CrSn2Te2F2 (space group No. 115)
functional: r²SCAN
remark: not the ground state
magnetic moment: 0.0 μB/atom

Fe4ZnGa3 (space group R-3m), -2.4% uniaxial strain along [1-100], other dimensions held
functional: GGA-PBEsol
magnetic moment: 0.5 μB/atom